DFT results

Task: estimate the r²SCAN result for Sr3Pd6Ga2 (No. 229).
Answer: shear modulus 34.6 GPa, Young's modulus 90.4 GPa, Poisson ratio 0.31, density 7.51 g/cm³, hydrostatic bulk modulus 78.4 GPa and universal anisotropy index 0.18